At the PBEsol level, a neutral gallium vacancy (V<sub>Ga</sub>) (next to 8 Ga and 4 Hf) in Ga<sub>6</sub>HfSc [P4/mmm] (32-atom host supercell, chemical potentials taken from the elemental phases) (remark: doubtful) shows a formation energy of 0.68 eV.